## breakup of surface-bound SiBr4 into surface-bound SiBr3 and Br fragments on (021)-oriented, Si-terminated C49 TiSi2 (crystal axes chosen so that a < c < b)
r2SCAN+rVV10//rev-vdW-DF2 results
remark: the same calculation in rev-vdW-DF2 missed its lab check
E_a from the adsorbed reactant: 0.45 eV
E_TS − E(gas-phase reactant): 0.00 eV

## the reaction C6H6* → CHCHCHCHCHCH* on Rh(111)
rev-vdW-DF2 results
remark: this method missed its lab check
E_a from the adsorbed reactant: 1.46 eV
E_TS − E(gas-phase reactant): -0.93 eV

## SiI3OC(CH3)(CHC(CH3)(O))* → acac* + SiI3* on the Si-terminated (011) surface of MnP-type RhSi (b < a < c), acac: acetylacetonate
optB88-vdW//rev-vdW-DF2 results
remark: the same calculation in rev-vdW-DF2 missed its lab check; a lower, chelated state may have been missed; only an estimate, as no saddle converged; a reactant or product has no intact minimum; further bonds break past the saddle
E_a from the adsorbed reactant: 0.55 eV

## SiClCH3* → SiCH3* + Cl* on Cu(111)
r2SCAN+rVV10//rev-vdW-DF2 results
remark: the same calculation in rev-vdW-DF2 missed its lab check
E_a from the adsorbed reactant: 0.22 eV